First-principles data

formula  space group  theory  remark  formation energy referenced to the P3m1 phases of RbGaBiH and RbAlBiH [meV per atom]
Rb3AlGa2Bi3H3  R3  DFT-LDA  doubtful: it includes the strain energy of another functional's geometry  2.255